Relaxed structures from a DFT study of F on O's site next to Ge on La's site in La2O3 (P-3m1); on the O site with 6 La at a mean 2.73 Å

They can include metastable forms, forms that only their symmetry keeps from distorting, and reference structures, such as a clean host or a free molecule. Many lattices were held, and may come from another functional. Learned potentials proposed many of the starting structures, and made any amorphous part.

A supercell with the defect (1 F, 1 Ge, 47 La and 71 O atoms, charge +1, net moment 1 μB), relaxed in HSE06:
120
Lattice="0 13.6321 0 11.8057 -6.816 0 0 -6.816 -12.254" pbc="T T T"
O 7.869 -0.009 -12.253
O 5.918 -10.217 -12.234
O 9.823 -3.401 -12.234
F 1.968 -3.112 -12.198
O 4.285 -6.951 -12.144
O 11.456 -0.135 -12.144
La 11.748 -11.441 -10.764
La 3.993 -4.625 -10.763
La 1.968 5.705 -10.791
La 5.939 -7.957 -10.721
La 9.88 -7.958 -10.74
La 7.886 -4.565 -10.724
La 11.775 -4.491 -10.742
La 1.968 -1.052 -10.709
La 5.861 -1.142 -10.74
La 9.802 -1.141 -10.721
La 3.966 2.325 -10.742
La 7.855 2.251 -10.724
O 1.968 -5.658 -10.151
O 7.953 -9.128 -10.078
O 9.852 -5.683 -10.09
O 0.032 -2.319 -10.115
O 3.904 -2.318 -10.114
O 7.788 -2.312 -10.078
O 5.889 1.133 -10.09
O 1.968 1.215 -10.133
O 0.012 4.553 -10.062
O 3.923 4.553 -10.062
O 5.936 -5.661 -10.023
O 9.805 1.156 -10.023
O 11.801 -11.394 -8.317
O 9.879 -7.95 -8.301
O 3.941 -4.578 -8.317
O 7.891 -4.547 -8.264
O 11.799 -4.524 -8.308
O 1.968 -1.093 -8.313
O 5.863 -1.134 -8.301
O 3.943 2.293 -8.308
O 7.85 2.269 -8.264
O 1.968 5.706 -8.325
O 5.94 -7.959 -8.24
O 9.802 -1.143 -8.24
La 0.018 -2.311 -7.679
La 3.917 -2.311 -7.679
La 1.968 1.177 -7.674
La 0.003 4.572 -7.66
La 3.932 4.572 -7.66
La 1.968 7.949 -7.659
La 5.912 -5.674 -7.617
La 9.853 -5.68 -7.642
La 7.825 -2.278 -7.643
La 5.888 1.136 -7.642
La 9.829 1.142 -7.617
La 7.916 4.538 -7.643
O 1.968 -3.374 -6.162
O 7.937 -6.81 -6.079
O 5.851 -3.388 -6.135
O 9.874 -3.445 -6.074
O 7.804 0.006 -6.079
O 0.048 0.059 -6.099
O 3.888 0.059 -6.1
O 1.968 3.4 -6.12
O 5.867 3.371 -6.074
O 9.89 3.428 -6.135
O 0.026 6.8 -6.103
O 3.91 6.8 -6.103
La 11.794 -4.524 -4.676
La 1.968 -1.112 -4.687
La 3.947 2.292 -4.676
La 9.846 -7.948 -4.611
La 7.911 -4.562 -4.584
La 3.942 -4.52 -4.578
La 5.895 -1.132 -4.611
La 9.831 -1.138 -4.617
La 7.83 2.254 -4.584
La 11.799 2.296 -4.578
La 1.968 5.698 -4.603
La 5.91 5.678 -4.617
O 7.872 -2.284 -3.967
O 9.836 1.143 -3.956
O 7.869 4.532 -3.967
O 5.906 7.959 -3.956
O 9.9 -5.659 -3.907
O 11.792 -2.289 -3.925
O 3.877 -2.24 -3.925
O 1.968 1.158 -3.934
O 5.842 1.157 -3.907
O 3.949 4.527 -3.925
O 1.968 7.973 -3.932
O 0.059 11.393 -3.925
O 7.895 -4.558 -2.154
O 5.924 -1.158 -2.215
O 9.841 -1.141 -2.177
O 7.846 2.258 -2.155
O 1.968 5.685 -2.171
O 5.9 5.675 -2.177
O 9.817 5.658 -2.215
O 1.968 -0.763 -2.128
Ge 1.968 1.163 -2.057
O 0.311 2.146 -2.116
O 3.624 2.146 -2.116
O 11.799 2.309 -2.134
O 3.942 9.124 -2.134
La 9.9 -5.716 -1.489
La 7.867 -2.281 -1.527
La 11.786 -2.257 -1.541
La 3.929 -2.188 -1.498
La 5.842 1.1 -1.489
La 9.824 1.146 -1.517
La 7.874 4.535 -1.527
La 3.955 4.559 -1.541
La 1.968 7.97 -1.518
La 5.917 7.962 -1.517
La 0.006 11.445 -1.498
O 9.962 -3.474 -0.076
O 5.779 3.342 -0.076
O 1.968 10.405 -0.069
O 7.872 -0.009 0.001
O 0.007 6.77 -0.017
O 3.929 6.77 -0.018
